Computed values

According to PET-OMat-S (machine-learned potential), CoNiCu3 (space group Cm) has a bulk modulus of 161 GPa.
According to PBEsol, GaAl4N5 (space group I4/m) has a bulk modulus of 257 GPa.
According to PET-MAD-S 1.6 (machine-learned potential), C14H18Br2At2N2 (space group P-1) has a bulk modulus of 4 GPa.
According to MACE-MPA-0 (machine-learned potential), Zr2Cr2AlC3 (space group P63/mmc) has a bulk modulus of 177 GPa.
At the MACE-MPA-0 (machine-learned potential) level, Ta3MgN (space group Cmcm) shows a bulk modulus of 166 GPa.
According to MACE-MPA-0 (machine-learned potential), Y4STe5 (space group C2/m) has a bulk modulus of 30 GPa.
At the SevenNet-l3i5 (machine-learned potential) level, ZrVS2 (space group Pmma) shows a bulk modulus of 151 GPa.
According to PET-OMat-S (machine-learned potential), YbCu2 (space group Fd-3m) has a bulk modulus of 96 GPa.